Rb2CdSnTe4 in I-42m, (100)-oriented surface, thickness t = 13.1 Å
functional: hybrid DFT (HSE06)
calculated minimum direct band gap: 1.941 eV

GaAlPAs in P3m1, (11-20)-oriented surface, thickness t = 5.9 Å
functional: MS2
calculated minimum direct band gap: 1.531 eV

BaNiF6 in R-3m, (11-20) surface, 3.7 Å film
functional: hybrid DFT (HSE06)
calculated minimum direct band gap: 4.252 eV

Ba2PN3 in Cmcm, (110)-oriented surface, thickness t = 5.5 Å
functional: hybrid DFT (HSE06)
calculated minimum direct band gap: 1.642 eV

BaAgAsTe3 in P21/m, (110)-oriented surface, thickness t = 7.8 Å
functional: hybrid DFT (HSE06)
calculated minimum direct band gap: 1.459 eV

PbB2Se4 in I422, (100)-oriented surface, thickness t = 3.7 Å
functional: DFT (r2SCAN)
calculated minimum direct band gap: 0.997 eV

K2Pd3Te4 in Fmmm
functional: hybrid DFT (HSE06)
calculated minimum direct band gap: 1.027 eV

Cd2HgTe3 in Imm2, (010)-oriented surface, thickness t = 20.7 Å
functional: hybrid DFT (HSE06)
calculated minimum direct band gap: 1.309 eV